First-principles data

Calculations on Cd6S2SeTe3 (space group Cm) (under biaxial strain of +2% in the (001) plane) with PET-OMAD-S+D3(BJ) (machine-learned potential) yield a ΔE vs. the undeformed cell of 3.765 meV atom⁻¹ and a mean in-plane stress (negative in compression) of 1.038 GPa.
With PBEsol, we obtain for FeCo2Ga (space group Fm-3m) a density of states within about 0.2 eV of the Fermi energy of 0.291 states/eV per atom, an avg. Fermi velocity vF of 5.862 10⁵ m/s, a spin polarization ratio near the Fermi energy of 52.25 % and a max. atomic spin moment ms of 2.718 μ_B.
With r2SCAN, we obtain for Pd6AuCu2Sn3 (space group Pmmm) (under biaxial strain of -2.25% in the (010) plane) an a of 3.784 Å, a lattice constant b of 4.176 Å, a unit-cell edge length c of 11.87 Å, a density ρ of 11.68 g/cm^3, a mean nearest-neighbour distance of 2.714 Å and a shortest Cu nearest-neighbour distance of 2.681 Å.
Calculations on PbTiSe3 (space group Amm2) with TASK yield a directional harmonic mean hole mass ⟨1/mh*⟩⁻¹ of 0.721 mₑ.
With SOGGA, we obtain for ScTiHf2Pd12 (space group I4/mmm) (uniaxial strain ∥ [100]: -1.5%, transverse dimensions constant) a density of states within about 0.4 eV of the Fermi energy of 0.192 states/eV per atom, a ΔE vs. the undeformed cell of 3.995 meV atom⁻¹ and a tension-positive uniaxial stress of -5.722 GPa.
With OFR2, we obtain for ZrCoAs (space group P4/nmm) an enthalpy of formation of -0.3 eV per atom.
Calculations on PtPd2Ni6 (space group C2/m) (on the lattice of PtPd2Cu6) with PBEsol yield a mean nearest-neighbour distance of 2.547 Å and a Ni-site bond length averaged over the 12 nearest neighbours of 2.605 Å.
With r2SCAN, we obtain for PbHg4S5 (space group I4/mmm) a density of states within about 0.2 eV of the Fermi energy of 0.247 states/eV per atom.
Calculations on Ni5GaAs (space group P4/mmm) with HISS yield a density of states within about 0.2 eV of the Fermi energy of 0.098 states/eV per atom.
Calculations on Co3AuSn2 (space group P-3m1) (spins ferromagnetic) with RPA@PBEsol (remark: doubtful: it includes the strain energy of another functional's geometry) yield an enthalpy of formation of 0.1 eV per atom.
With SevenNet-0 (machine-learned potential), we obtain for rhenium triboride (space group R-3m) (remark: doubtful: it relaxed to a cell whose proportions differ from the given one's by over 8%) an elastic stiffness constant C44 of 125.0 GPa, a ν_VRH of 0.397, an isotropic aggregate VP of 7.954 km/s, a polycrystalline shear wave velocity of 3.285 km/s and an elastic Debye temperature θD of 516.8 K.
With HSE06, we obtain for ordered Hf0.25Zr0.5Ti0.25O2 (space group C222) (under biaxial strain of +1.5% in the (010) plane) a calculated minimum direct band gap of 4.367 eV.
With MS1, we obtain for Y3VO6 (space group R3) (remark: doubtful: it includes the strain energy of another functional's geometry) an enthalpy of formation of -3.4 eV per atom.
With EAM (force field), we obtain for purple gold (AuAl2) (under +3% shear between [001] and [110]) a ΔE vs. the undeformed cell of -2.003 meV atom⁻¹ and a σ_shear of -1.071 GPa.
With TASK, we obtain for Al6Se5S (space group P3m1) (P = 2 GPa) (remark: doubtful) an electron effective mass m* of 0.48 mₑ.
With PET-OMAD-S (machine-learned potential), we obtain for NbPtPb (space group P-62m) an elastic stiffness constant C44 of 31.55 GPa, a ν_VRH of 0.420, an isotropic aggregate VP of 3.589 km/s, a polycrystalline shear wave velocity of 1.330 km/s and an elastic Debye temperature θD of 169.4 K.
With SevenNet-0 (machine-learned potential), we obtain for Hf6NO (space group R-3) an elastic stiffness constant C44 of 39.54 GPa, a ν_VRH of 0.365, an isotropic aggregate VP of 3.667 km/s, a polycrystalline shear wave velocity of 1.688 km/s and an elastic Debye temperature θD of 217.9 K.
Calculations on Ca2Al2Te5 (space group P-3m1) with PET-MAD-S 1.6+D3(BJ) (machine-learned potential) yield a minimum optical phonon frequency ω_min at the Γ point (imaginary modes negative) of 29.95 1/cm.
With LC-ωPBE, we obtain for ordered K0.5Na0.5SrCl3 (space group R3) a calculated minimum direct band gap of 12.03 eV.
Calculations on tetragonal CsO2 (space group I4/mmm) (+1.2% biaxial strain in the (001) plane) with optB88-vdW yield an avg. Fermi velocity vF of 0.940 10⁵ m/s, a ΔE vs. the undeformed cell of 0.673 meV atom⁻¹ and a mean in-plane stress (negative in compression) of 0.755 GPa.
Calculations on CoPtAgAl3 (space group I4/mmm) (with the lattice vectors of CoNiAgAl3) with HSE06 yield a net magnetic moment μ of 0.2 μ_B/atom.
Calculations on NaCl-type lanthanum nitride with rVV10 yield a G_VRH of 68.29 GPa, an E_Hill of 172.7 GPa, an elastic stiffness constant C11 of 207.1 GPa, an elastic stiffness constant C12 of 79.51 GPa, an elastic stiffness constant C44 of 71.48 GPa and a ν_VRH of 0.264.
Calculations on Au2Ag3 (space group I4/mmm) with EAM (force field) yield an incompressibility of 121 GPa.
Calculations on Rb2KAg3Sb2 (space group R-3m) with MACE-MPA-0 (machine-learned potential) yield an atomic volume of 35 A^3/atom.